With rVV10, we obtain for TaWZr2S8 in P3m1 an atomic volume of 21 Å^3/atom.
Calculations on orthorhombic SbNO in I2₁2₁2₁ with DD-r²SCANH yield a theoretical lowest direct bandgap of 4.050 eV.